Computed values

Calculations on silver incorporated on the mercury sublattice in HgZn<sub>2</sub>S<sub>2</sub>Se [P3m1, No. 156] (1 in 4) with r²SCAN+D3(BJ)-ATM (remark: doubtful: the moment doesn't fit the electron count, so bands are partly filled on this k-mesh) yield a total spin magnetic moment of the cell of 0.556 μ_B and a maximum local spin moment of 0.089 μ_B.